compound  system  method  remark  core-level C 1s binding energy (from the vacuum level of the adsorbate-free surface, calibrated to one measured line) [eV]
silanol-terminated SiO2 (α-cristobalite, (101) face) with 4.9 single ≡Si–OH sites per nm²  C atom (in C2H6Al; bonded to 3 H and Al; one of 2 alike) of the adsorbed product of the step O-SiMe3* + AlMe3 → O-AlMe2* + SiMe4 (earlier: SiMe3(NMe2) binds at O-H and loses NMe2 as HNMe2), adsorbed at an areal density of 0.61/nm²  r2SCAN ΔSCF on r2SCAN+rVV10 geometries  its lab check passed, but had no case like this; the product may have lower forms  289.08